DFT results

Compound, Space group, Case, Functional, Remark, Result
amorphous ternary oxide containing gallium and zinc in a mole ratio of 2 to 1, -, "Zn atom (bonded to 4 O; 3.58 Å from the defect) at an O vacancy holding one H (charge -1; as H on metal; the missing O was bonded to 2 Ga and 1 Zn; nearest metals Ga at 1.3 Å, Ga at 2.0 Å, Zn at 2.1 Å, Ga at 3.1 Å and Ga at 3.3 Å)", LAK on r2SCAN geometries, "such values missed their lab check; a learned potential made the glass; metals trap two of the electrons, and in HSE06 such forms are almost never as stable as charge +1", C_Q (e²qQ/h) of ⁶⁷Zn 17.4 MHz
clean W(110) surface, -, "reaction SiMe2(nOct)(NMe2) → SiC11H26N* + CH3* (SiMe2(nOct)(NMe2) = (dimethylamino)dimethyl(octyl)silane), in-plane cell area 1.48 nm²", RPBE//r2SCAN+rVV10, not checked against measurements, "ΔE_rxn (separated reactants → adsorbed products, surface annealed) 0.30 eV"
cleavage of the Si–Ge bond by aqueous OH⁻ in the SiH(GeH₃)(OH)-GeH₃ cluster model of SiGe, -, "3 additional explicit water molecules, 1 M etchant, associative mechanism", r2SCAN-D4/SMD//B3LYP-D4, this method missed its lab check; the change with temperature is unreliable; ωB97M-V's barriers for Ge and SiGe are far above those from measured etch rates, log10(k_Eyring/s⁻¹) per bond at 80 °C with 1 mol/L etchant 4.7
orthorhombic NiSi, #62, substitutional antimony on the nickel site, PBEsol + defect scattering theory, not checked against measurements, Tr(Δρ0)/(3c) (c → 0) 22.6 μΩ cm per at.%
an isolated pair of neutral Xe and Os atoms, -, "lowest electronic state found, the interaction energy over the bare nuclei's repulsion", scalar-relativistic r2SCAN, not checked against measurements, Coulomb screening function at an internuclear distance of 0.9 Å 0.00785; Coulomb screening function at an internuclear distance of 1 Å 0.00556; Coulomb screening function at an internuclear distance of 1.1 Å 0.00396
freestanding 1T-SnS₂ monolayer with one In adatom, -, -, rev-vdW-DF2, depends on the cell's size; not checked against measurements, neutral defect formation energy relative to bulk In -0.13 eV
B- and P-doped silica glass with B:P:Si = 3:2:14 (simulated as Si₂₈B₆P₄O₇₅), -, "reaction P=O + H2O → P(OH)-OH of one molecule with one P=O bond, at one representative 1.45 Å bond, attacked P with P–O bond lengths of 1.45, 1.56, 1.57 and 1.61 Å, double-bonded O bound to 1 P", rev-vdW-DF2 on r2SCAN+rVV10 geometries, not checked against measurements; the glass is a bond-switching model, pre-reactive complex energy relative to the separated reactants (free molecule and empty glass) -0.57 eV
zeta-Nb₂O₅, -, substitutional silicon on the niobium site, r2SCAN with HSE06 band edges, this method missed its lab check on levels, "E_ZPL (electron capture, initial charge 0) 2.81 eV; reorganization energy for electron capture by the q = 0 defect 0.86 eV; mean phonon energy ħω for electron capture at q = 0 62 meV; lower bound on the Huang–Rhys factor S for electron capture in charge state 0 13.7; classical barrier for nonradiative electron capture in the 0 charge state 1.12 eV; emission linewidth at 300 K for electron capture by the 0 charge state 0.60 eV"
antipolar orthorhombic (Pbca) HfO2 with Ta on 3.12% of the cation sites and N on 1.56% of the anion sites, -, "stress-free, one quasi-random Hf31TaO63N cell", r2SCAN+rVV10, -, crystal volume per cation-sublattice site 32.82 Å^3
substitutional As at a top-layer Al site of the Al-terminated RuAl(100) surface, -, -, RPBE on rescaled rev-vdW-DF2 geometries, the same calculation in rev-vdW-DF2 missed its lab check on pure metals, "energy change on replacing one aluminum atom with arsenic drawn from gaseous AsH₃ less 3/2 H₂, the removed atom going to solid aluminum -0.27 eV; segregation energy E_seg with respect to the same type of site at a depth of 5.8 Å (negative if this site is favoured) -0.58 eV"
clean Rh(111) surface, -, "surface Rh atom (bonded to 9 Rh, and to Cl of the adsorbate; 0.1 Å above the adsorbate-free surface's top heavy atom) beside intact adsorbed ZrCl4, 1.01 nm⁻² coverage", RPBE ΔSCF on r2SCAN+rVV10 geometries, "its lab check passed, but had no case like this", binding energy Eb of the rhodium 3d5/2 level with respect to the Fermi energy after calibration to one experimental line 306.92 eV; Rh 3d5/2 chemical shift referenced to the substrate's own Rh 3d5/2 line -0.30 eV
hexagonal Co, #194, "(0001) cleavage with N occupying interstitial sites on the fracture plane, Γ_N = 4.78 nm⁻² (1 per 4 primitive 2D cells), cell charge q = 0, cut between atomic planes spaced by 1.98 Å, post-cleavage state with N on the geometry-optimized surface", DFT (PBEsol), -, WF (of the face with N) 5.6 eV
gas-phase reaction e + In(OAc) → In⁺ + OAc + 2e, -, -, ωB97M-V//ωB97X-D3(BJ), not checked against measurements, thermochemical threshold Eth(0 K) 10.18 eV
pair of neutral Ag and Au atoms in vacuum, -, "collision treated classically, repulsive wall only, lowest state found, as a function of relative translational energy", scalar-relativistic Hartree-Fock, not checked against measurements, momentum-transfer cross section at 100 eV 5.71 Å²; momentum-transfer cross section at 300 eV 3.68 Å²; momentum-transfer cross section at 1000 eV 2.11 Å²; momentum-transfer cross section at 3000 eV 1.19 Å²
hydroxylated m-HfO₂(001) (7.6 bridging OH nm⁻²) after exchange of 5.7 OH nm⁻² for Cl, -, "reaction OH(surface) + HCl(g) → Cl(surface) + H2O(g), 1.05 nm² slab cell", rev-vdW-DF2//r2SCAN+rVV10, not checked against measurements, average reaction energy from zero to this coverage 0.07 eV; average ΔE of reaction over the coverage range from 3.8 per nm² to the present coverage 0.20 eV
CH₂NH(a) → CH₂N(a) + H(a) on the Ru(101̄5) facet, -, -, rev-vdW-DF2, this method missed its lab check, reaction barrier measured from the adsorbed reactant 1.12 eV; energy of the activated complex relative to the reactant in the gas phase -1.23 eV
amorphous indium gallium zinc oxide (In:Ga:Zn = 1:4:1 in atomic ratio) with interstitial hydrogen, -, "174-atom model no. 8, EF = E_CBM, chemical potential from ½H₂", DFT (r2SCAN), a learned potential made the glass; not checked against measurements, "formation energy of the energetically most favourable site, charge +1 -0.92 eV; most-stable-site formation energy (charge -1, only hydridic H counted at -1) 0.50 eV"
hexagonal NbReSi, #189, after r2SCAN structural relaxation, DFT (r2SCAN), -, Sharvin conductance per unit area through the (0001) plane 0.552 ×10¹⁵ S/m²; Sharvin conductance per unit area through the (101̄0) plane 0.313 ×10¹⁵ S/m²; Sharvin conductance per unit area through the (112̄0) plane 0.313 ×10¹⁵ S/m²; Sharvin conductance per unit area through the (101̄1) plane 0.509 ×10¹⁵ S/m²
a single W adatom on one layer of pseudomorphic Ag on Mo(110), -, -, transition-state theory on RPBE with r2SCAN+rVV10's prefactor, "not checked against measurements; the clean slab's structure differs between functionals; the added element's arrangement is assumed; the prefactor is assumed, and may be tenfold off", exchange rate per path with a surface atom at 25 °C 290000 s⁻¹; exchange rate per path with a surface atom at 100 °C 6.6e+06 s⁻¹; exchange rate per path with a surface atom at 250 °C 2.4e+08 s⁻¹; exchange rate per path with a surface atom at 400 °C 1.7e+09 s⁻¹
bare a-InGaZnO₄ surface, -, "Si atom (in Cl5Si2; bonded to 2 Cl and Si, and to O of the surface) of reacted Si2Cl6 (split into Cl5Si2 (on O and Zn) and Cl (on Ga)), 0.86 nm⁻² coverage", HSE06 ΔSCF on r2SCAN+rVV10 geometries, "its lab check passed, but had no case like this; one small patch, and a learned potential made the glass; other products may be lower", Si 2p3/2 core-electron binding energy (CEBE) from the adsorbate-free substrate's vacuum level on a scale anchored to one measured line 108.41 eV
diamond (C), -, "arsenic-vacancy complex, charge -1, atom: C with 3 C at 1.51 to 1.55 Å and 1 As at 1.99 Å, 2.0 Å from the defect", PBEsol ΔSCF on r2SCAN geometries, such values missed their lab check, C 1s core-level binding energy shift from the defect-free crystal -2.22 eV
"amorphous SiO₂ surface with OH groups at a density of 4.1 nm⁻², following the adsorption step Ru(PhEt)(Et-chd) + O-H* → O-Ru(PhEt)(Et-chd·H)*", -, "reaction Ru(PhEt)(Et-chd·H)* + H2 → RuH(PhEt)(Et-chd·H)* + H* (with that H on an atom that held the fragment), in-plane cell area 1.45 nm²", rev-vdW-DF2//r2SCAN+rVV10, "not checked against measurements; a product has no bond to the surface, and might desorb; one patch of a glass that a learned potential made; other bonds change too; the precursor's own reaction is doubtful; the slab has a lower form", "final-state energy with products adsorbed, relative to reactants at infinite separation -0.32 eV"
a-InGaZnO (In:Ga:Zn = 5:1:3), -, "O atom (bonded to 1 In and 3 Zn at 1.93 to 2.16 Å), quenched sample no. 4, free of defects", DFT (r2SCAN), such values missed their lab check; a learned potential made the glass, oxygen-17 quadrupolar coupling C_Q -2.32 MHz; EFG asymmetry parameter η 0.79
cyclo[CH2CH2CH2CH2CH2CH2] adsorbed on Si-terminated Mo3Si(110), -, -, RPBE//rev-vdW-DF2, the same calculation in rev-vdW-DF2 missed its lab check, binding energy to the surface (negative if bound) 0.28 eV; formation energy w.r.t. CH₄(g) + H₂(g) 5.00 eV